a free-standing (001) slab of monoclinic (P21/c) ZrO<sub>2</sub> with 6 cation layers (1 HF adsorbed on each surface per 27 Å² cell) was studied in r2SCAN+rVV10 (remark: the same calculation in HSE06 missed its lab check; sensitive to the arrangement of H; the k-mesh can miss a band edge), where its ionisation potential from the bulk valence band maximum averaged over the two faces equals 7.80 eV.

a free-standing (100) film of 6 cation layers cut from monoclinic (P21/c) Hf0.5Zr0.5O2 (Hf and Zr in alternate planes, with 1 HCl taken up on each face per 27 Å² cell) was studied in one-shot HSE06 on r2SCAN+rVV10 orbitals and geometries (remark: not checked against measurements; sensitive to the arrangement of H; the k-mesh can miss a band edge), where its surface ionization potential on the side where the vacuum level lies higher equals 8.99 eV, its lower of the two faces' vacuum levels minus the valence band edge energy equals 8.96 eV, its electron affinity (EA) at the higher-vacuum-level face equals 3.90 eV, its electron affinity relative to the lower of the film's two vacuum levels equals 3.87 eV and its calculated VBM–CBM gap (counting any surface states) equals 5.09 eV.

a vacuum-separated HfO<sub>2</sub> (011) slab containing 12 cation planes and constructed from the antipolar orthorhombic structure (space group Pbca) (bare slab, Miller indices for a 10.0 × 5.2 × 5.0 Å cell) was studied in one-shot HSE06 on r2SCAN+rVV10 orbitals and geometries (remark: this method missed its lab check; the k-mesh can miss a band edge), where its ionisation potential from the bulk valence band maximum averaged over the two faces equals 7.71 eV.

Within r2SCAN+rVV10, a free-standing (100) film of 6 cation layers cut from rutile (P42/mnm) TiO2 (2×2 cell, with 2 × (O added as a peroxide) on each face per 54 Å² cell) (remark: not checked against measurements; the k-mesh can miss a band edge) is found to have an energy from the valence band maximum to the vacuum level (average of both surfaces) of 7.80 eV, a χ (mean of both faces) of 5.38 eV and a calculated VBM–CBM gap (counting any surface states) of 2.42 eV.